Calculated properties

formula & system & method & remark & result \\
\hline
non-crystalline In–Ga–Zn oxide with [In]:[Ga]:[Zn] = 1:4:1 & Ga atom (neighbours O at 1.83, 1.85, 1.87 and 1.91 Å; nearest metal Ga at 3.19 Å; 2.42 Å from the defect) at interstitial H (charge +1; as a hydroxyl; nearest metals Ga at 2.3 Å, Zn at 2.3 Å, Ga at 2.4 Å, Ga at 2.5 Å and In at 2.8 Å) & HSE06 on r2SCAN geometries & such values missed their lab check; a learned potential made the glass & quadrupole coupling C_Q of ⁷¹Ga 20.4 MHz; field-gradient asymmetry η 0.56 \\
amorphous indium gallium oxide with an atomic In:Ga ratio of 2:1 & Ga atom (bonded to 4 O; 3.11 Å from the defect) at interstitial H (charge -1; as H on metal; nearest metals Ga at 1.5 Å, In at 2.5 Å, Ga at 2.6 Å, Ga at 3.1 Å and In at 3.4 Å) & HSE06 on r2SCAN geometries & such values missed their lab check; a learned potential made the glass; usually not the lowest form at this charge; includes a lasting rearrangement of the glass & quadrupole coupling C_Q of ⁷¹Ga 15.1 MHz \\
non-crystalline In–Ga–Zn oxide with [In]:[Ga]:[Zn] = 2:1:3 & Ga atom (bonded to 5 O; 2.39 Å from the defect) at interstitial H (charge +1; as a hydroxyl; nearest metals Ga at 2.4 Å, In at 2.5 Å, Zn at 2.6 Å, Zn at 2.7 Å and In at 3.2 Å) & HSE06 on r2SCAN geometries & such values missed their lab check; a learned potential made the glass; includes a lasting rearrangement of the glass & quadrupole coupling C_Q of ⁷¹Ga -10.0 MHz \\
amorphous gallium zinc oxide with an atomic Ga:Zn ratio of 1:1 & Ga atom (with a share of the trapped electrons; neighbours O at 1.85, 1.96 and 2.31 Å; nearest metal Zn at 2.47 Å; 2.63 Å from the defect) at an O vacancy holding one H (charge -1; as H on metal; the missing O was bonded to 2 Ga and 1 Zn; nearest metals Ga at 1.9 Å, Zn at 2.1 Å, Ga at 2.6 Å, Zn at 3.0 Å and Zn at 3.1 Å) & HSE06 on r2SCAN geometries & such values missed their lab check; a learned potential made the glass; metals trap two of the electrons & quadrupole coupling C_Q of ⁷¹Ga -40.5 MHz; field-gradient asymmetry η 0.84 \\